compound & symmetry & method & result & expt. \\
\hline
Mg2Cu3Zn & P63/mmc & r²SCAN+rVV10 & elongation of the equilibrium shape 1; flatness of the equilibrium shape 1.04; share of the equilibrium shape on its main form of face 23 %; mean surface energy of the equilibrium shape 1.567 J/m²; formation energy of a 5 nm particle 0.011 eV per atom; sphericity of the equilibrium shape 0.98 & - \\
potassium tetrafluorocuprate(II) & #64 & r²SCAN+U+rVV10 & shear modulus 21 GPa; Young's modulus 55 GPa & K2CuF4 (tetragonal): shear modulus 20.28 GPa (298 K, Hill average of single-crystal constants, Brillouin scattering) \\